Crystal, Space group, System, Method, Change in cell volume induced by one extra beryllium atom [Å³], Change in the cell's net magnetic moment due to a single beryllium interstitial [Bohr magnetons]
wurtzite InP, P63mc, interstitial Be, r2SCAN+rVV10, 14.7, 0.00